First-principles data

| Crystal | System | Theory | Remark | Minimum adsorbate–surface N–Ir distance [Å] | Nitrogen–nitrogen bond length in the adsorbate [Å] |
|---|---|---|---|---|---|
| NH-precovered Ir(211) (9.1 NH per nm²) with adsorbed N2 | 1.09 nm² cell | rev-vdW-DF2 | the layer rearranges into a higher form than its reference, and a lower one may exist | 1.91 | 1.12 |